Computed values

Compound	Case	Theory	Remark	Result
In–O bond cleavage in In(OH)2(H2O)-OIn(OH)2(H2O) (a cluster model of In2O3) by OH⁻ in aqueous solution	hydrolysis reaction, 3 additional explicit waters, etchant concentration 1 mol/L	ωB97M-V/SMD//B3LYP-D4	this method missed its lab check; the change with temperature is unreliable; the metal has fewer neighbors than in many solids, so may react far more easily than its film; the metal may hold too few waters; ωB97M-V's barriers on metals are below measured ones; forms with a further bridge, which can be much lower, were left out	ΔG‡ at 80 °C (maximum rise in G from the reactants or any prior minimum) 33.2 kJ/mol; log₁₀(k_TST/s⁻¹) per bond (80 °C, [etchant] = 1 M) 8.0
B on Ta's site in amorphous Ta4N	mean over sites	r²SCAN	not checked against measurements; a learned potential made the glass	substitution energy with bulk B and bulk Ta as reference states 0.88 eV
gaseous AsH2(NiPr2)	name: (diisopropylamino)arsine	binary-encounter-Bethe (BEB) theory on G0W0 levels//ωB97X-D3(BJ)	this method missed its lab check	σ_max (total electron-impact ionization) 25.1 Å²
the reaction CH3OH* → CH2OH* + H* on Rh(211) precovered with 1.7 acac per nm²	1.78 nm² cell, acac: acetylacetonate	optB88-vdW//rev-vdW-DF2	the same calculation in rev-vdW-DF2 missed its lab check on clean surfaces' barriers; the barrier may be too high, as the path starts above the reactants' lowest state	intrinsic activation energy of the surface step, from the adsorbed reactant 0.81 eV; reverse E_a relative to isolated adsorbed products 0.84 eV
ZnS:Ca (16.7 cat%), layered hexagonal structure with the layers fixed flat	0 GPa, Zn40Ca8S48 quasirandom supercell, single configuration	r2SCAN+rVV10	-	effective coordination number of Zn 3.5; average first-shell bond length of Zn 2.332 Å; effective coordination number of Ca 4.8; average first-shell bond length of Ca 2.693 Å; effective coordination number of S 3.5; average first-shell bond length of S 2.368 Å
Si dangling bond (Si₂Ge back-bonds) near the interface of SiO2 with Si0.5Ge0.5(001) strained to the Si lattice	0.8 Å into the Si0.5Ge0.5 from interface 2, total charge +1, reaction: Si-H + H on an anion → bare Si + H2	HISS	one path at one site in one model; the H2 is bound to the site; the reactants have a lower arrangement; the same calculation in HSE06 missed its lab check	E_IS relative to isolated DB⁰ + H2(g) + h⁺ at the Si0.5Ge0.5 VBM 0.42 eV
C dangling bond (backed by three C, a C on a Si site of the top layer) with added O near the interface of SiO2 on the polar faces of 4H-SiC (model 4)	depth 1.1 Å in the 4H-SiC, SiO2 on Si-face (0001), interface 1	HSE06	one site in one model; the site was built around H, so may be tight; a lower structure may be missing; the defect moves or rebonds away from this site; not checked against measurements	E_bind of O (isolated-atom reference, positive = stable against loss of the atom), same charge 0 with and without the atom 4.31 eV; O binding energy E_b (free-atom reference, positive if bound, E_F at 4H-SiC midgap) 4.31 eV
hydroxylated β-Ga2O3(010) surface (5.8 terminal OH nm⁻², 5.8 bridging OH nm⁻²)	reaction O-H* + InCl3 → O-InCl2* + HCl (first ligand exchange), A = 1.37 nm² per surface cell	r2SCAN+rVV10	not checked against measurements; a more strongly bound state lies off this path	E_ads before reaction (negative = bound) -2.37 eV
amorphous In-Ga oxide (In:Ga = 3:1)	In atom (bonded to 6 O; 3.45 Å from the defect) at an O vacancy holding one H (charge -1; as H on metal; the missing O was bonded to 3 In and 1 Ga; nearest metals In at 1.9 Å, In at 2.0 Å, Ga at 2.1 Å, In at 2.7 Å and Ga at 3.7 Å)	LAK on r2SCAN geometries	such values missed their lab check, which had only other elements; a learned potential made the glass; it may ionize in a larger cell; metals trap two of the electrons, and in HSE06 such forms are almost never as stable as charge +1; the sign means little, as η is near 1	¹¹⁵In NMR quadrupolar coupling parameter C_Q -86 MHz
α-cristobalite SiO2(101) with 4.9 F per nm²	etch step (*O)3SiF + HF(g) + NH3(g) → (*O)2SiF2 + *OH + NH3(g) (HF breaking the Si-O back bond, with NH3 as the proton's relay), 1.63 nm² cell	r2SCAN+rVV10	the saddle covers only a later part of the step	zero-point energy correction to the barrier relative to the adsorbed reactant 0.07 eV; zero-point energy correction to the TS energy with respect to the isolated reactants 0.23 eV
clean h-La2O3(0001) surface	surface O atom (bonded to 3 La, and to Si of the adsorbate; 0.5 Å above the adsorbate-free surface's top heavy atom) beside reacted SiHMe3 (split into C3H9Si (on O) and H (on La)), θ = 0.83 nm⁻²	r2SCAN+rVV10	other products may be lower	shortest O–La bond 2.43 Å; longest O–La bond length 2.61 Å; O–Si bond length to the adsorbate 1.65 Å
cyclo[C(CH3)(SiH3)CHCHCHCH]/HfSi(210) (Si termination, b < c < a)	-	rev-vdW-DF2	-	change in zero-point energy upon adsorption -0.01 eV; net Bader charge of the adsorbate -0.69 e; adsorbate-induced work function change, one adsorbate per 1.07 nm² -0.30 eV; highest harmonic vibrational frequency of the adsorbate 3131 1/cm
ordinary bond between two Si atoms near the SiO2/Si(001) boundary in model 3	1.6 Å into the Si from interface 1, total charge 0, reaction: Si-Si + NH3 → Si-NH2 + H-Si	HSE06 + transition-state theory with a kT/h prefactor	one path at one site in one model; not checked against measurements	log10(k_f/s⁻¹) with zero-point energy correction at 125 °C -20.3; log10(k_f/s⁻¹) with zero-point energy correction at 400 °C -6.5; log10 of the reverse-reaction rate per second with zero-point vibrational energy correction, 125 °C -7.6; log10 of the reverse-reaction rate per second with zero-point vibrational energy correction, 400 °C 1.0
Ga_Al near the a-Al2O3/a-In3GaZn2O8 interface	0.6 Å into the amorphous Al2O3 from interface 2, at a site bonded to 5 O, Fermi level at the VBM of amorphous In3GaZn2O8, against α-Ga and fcc Al	HSE06	one site in one model; a hybrid's energy for a metal is a doubtful reference; not checked against measurements	formation energy of the 0 charge state 2.84 eV
Si	S_Si–Ni_i, charge +1, spin 1/2, about C1 symmetry, nucleus: Si with 4 Si at 2.34 to 2.36 Å, 7.01 Å from the atom with the most spin	HSE06	the isotropic part lacks core polarization	²⁹Si principal hyperfine coupling constant (smallest in magnitude) -16.0 MHz; middle principal silicon-29 HFC value by magnitude -16.3 MHz; ²⁹Si HF tensor principal value A_ii (largest in magnitude) -18.6 MHz
zb-ZnS(110) at one H2S per top-layer Zn, with 1/3 of the H2S dissociated into SH and H	reaction S-H* + AlMe3 → S-AlMe2* + CH4 (first ligand exchange), A = 1.22 nm² per surface cell	r2SCAN+rVV10	not checked against measurements; the reference surface relaxed to a lower form	E_ads before reaction (negative = bound) -0.96 eV; reaction energy with both reactants and products at infinite separation -2.51 eV; reaction energy to the adsorbed product state, referenced to the separated reactants, before desorption -2.68 eV; desorption energy E_des (gaseous product) 0.17 eV